Calculated properties

DFT-LDA run on C1 Ge1 Sn2 in P3m1, No. 156 finished: energy of formation = 0.73 eV/atom
PBEsol+D3(BJ) run on As4 Ca1 Mg1 Zn4 in P2/m, No. 10 (remark: without LO-TO splitting) finished: top optical phonon = 257 cm-1
HSE06@PBE run on Ge1 O6 Si2 in C2, No. 5, -1.6% uniaxial strain along [001] finished: calculated band gap = 6.50 eV
GGA-PBEsol run on C2 Ta1 Ti1 in R-3m, No. 166, +1% biaxial strain in the (0001) plane, other dimensions held finished: mean distance to the nearest neighbour = 2.196 Å, shortest distance from Ti to its first shell of neighbours = 2.191 Å, longest distance from Ti to its first shell of neighbours = 2.191 Å